{"compound": "amorphous HfO2 with 6.7 OH per nm²", "system": "surface Hf atom (bonded to 6 O, and to N of the adsorbate; 3.0 Å below the adsorbate-free surface's top heavy atom) beside intact adsorbed Al(NMe2)3, coverage 0.84 per nm²", "method": "HSE06 ΔSCF on r2SCAN+rVV10 geometries", "remark": "its lab check passed, but had no case like this; one small patch, and a learned potential made the glass; at best metastable, as a reacted form is lower; less sure for a transition metal in a compound", "core-level Hf 4f7/2 binding-energy shift (relative to the substrate's own line) [eV]": 0.41}